| Formula | Symmetry | System | Functional | Remark | Result | measured |
|---|---|---|---|---|---|---|
| trigonal InSiS$_3$ | P$\bar{3}$1m | - | QSGW with the vertex | - | vertex-corrected QSGW band gap 2.51 eV; vertex-corrected QSGW direct band gap 3.38 eV | - |
| tetragonal Li$_2$CN$_2$ | I4/mmm | (100) surface | r2SCAN+rVV10 | - | E$_{surf}$ 0.50 J/m2 | - |
| monoclinic KYGeS₄ | P2₁, monoclinic | - | r²SCAN | - | ΔE$_f$ -1.46 eV/atom | - |
| orthorhombic Pr$_3$Ni | Pnma | - | r²SCAN | - | mass density 6.75 g/cm³; energy above the convex hull of competing phases -4 meV atom⁻¹; D(E$_F$) 0.93 per eV per atom | - |
| orthorhombic K$_2$NaInSb$_2$ | Cmce | (010) surface | r²SCAN | - | ionisation energy 2.52 eV | - |
| YAl3O6 | C2/c | - | HSE | - | computed band-gap energy 6.25 eV | - |
| cubic Y$_3$AlN | Pm$\bar{3}$m | (100) surface | r²SCAN | on the Y2N side of (100), next to Y | E$_a$(H$_2$* dissociation, r2SCAN) 0.24 eV; r2SCAN dissociative adsorption energy of H$_2$ (adjacent fragments) -2.15 eV; E$_{TS}$(H$_2$ dissociation, r²SCAN) -0.03 eV | - |
| wolframite InTaO$_4$ | - | S$_{\mathrm{i}}$ | r2SCAN, against HSE06's band edges | - | donor ionization energy 2.63 eV; acceptor energy level E$_A$ measured from the top of the valence band 3.66 eV; ionization energy of the deepest defect level, measured from the nearer band edge 2.63 eV | - |
| tetragonal Ca$_2$PdAg | P4/mmm | (110) surface | r²SCAN | - | adsorption energy of OH calculated with the r²SCAN functional -1.82 eV; adsorption energy of OOH calculated with the r²SCAN functional 1.56 eV; r2SCAN adsorption energy difference (OH minus OOH) -3.39 eV | - |
| HgCd3Te4 | P-4m2 | - | GGA-PBEsol | - | mass density 6.36 g/cm³; energy above the convex hull of competing phases 3 meV atom⁻¹ | - |
| rhombohedral CaMgS$_2$ | R$\bar{3}$m | - | r²SCAN | - | ion-clamped dielectric constant (r²SCAN) 4.82 | - |
| trigonal Ni$_{25}$Si$_9$ | P$\bar{3}$ | (10$\bar{1}$2) surface, no spin | r²SCAN | - | E$_{surf}$ 2.32 J/m2 | - |
| spinel MgRh2O4 | Fd-3m | (331) surface | r²SCAN | - | E$_{surf}$ 2.05 J/m2 | - |
| Nb3AlC2 | P63/mmc | interstitial C | r²SCAN | - | binding energy of a single interstitial C atom -1.25 eV; volume change on inserting one C atom 6.1 Å^3; ΔM$_{tot}$ of the cell on adding one C atom 0.00 μ_B | - |
| orthorhombic NiTi$_2$O$_5$ | Cmcm | neutral V$_{\mathrm{O}}$ | r²SCAN | - | vacancy-induced change in total magnetic moment 1.98 μ_B | - |
| hexagonal Pt$_3$Tl$_2$ | P6$_3$/mmc | (10$\bar{1}$0) surface | r²SCAN | - | E$_{surf}$ 0.93 J/m2 | - |
| orthorhombic C$_4$O$_2$N$_{10}$ | P2$_1$2$_1$2$_1$ | - | the study of doping limits (r2SCAN+rVV10, against HSE06's band edges) | - | E$_{CBM}$ − E$_{pin}$ for n-type doping 1.62 eV | - |
| trigonal HgBiAs | P3m1 | Cl$_{\mathrm{i}}$ | r2SCAN+rVV10 | - | volume change on inserting one Cl atom 76.5 Å^3; ΔM$_{tot}$ of the cell on adding one Cl atom 0.00 μ_B | - |
| trigonal FeCo$_4$Al | P3m1 | - | r²SCAN | - | modulus of elasticity in shear 106 GPa; Young modulus 267 GPa | - |
| rhombohedral Sr$_2$Ir$_3$O$_8$ | R$\bar{3}$m | - | r²SCAN | the magnetic order is undecided | largest local moment 0.12 μ_B; magnetization 0.06 T; absolute value of the spin polarization at E$_F$ 67 % | - |
| alpha-SrSiO3 | C2/c | - | HSEsol | - | computed direct band gap 6.48 eV; mass density 3.74 g/cm³; energy above the convex hull of competing phases -59 meV atom⁻¹ | density 3.65 g/cm³ (monoclinic) |
| monoclinic Lu$_8$Bi$_7$SbO$_{32}$ | C2 | - | r2SCANh | - | net spin moment 0.00 μB per atom | - |
| TiCu3Zn | Cmcm | (100) surface | r²SCAN | - | E$_{surf}$ 1.75 J/m2 | - |
| La3CuO | Cmcm | (001) surface | r²SCAN | - | E$_{surf}$ 0.76 J/m2 | - |